Computed values

When MnPtRhPd6 (Cm) is calculated with DFT (PBEsol) (remark: not the ground state), the ΔEf is -0.07 eV/atom.